Co₂Ni₃ (space group Immm, no. 71) (at the lattice parameters of Rh₂Ni₃) was studied in BEEF-vdW, where its calculated bandgap equals 0.00 eV.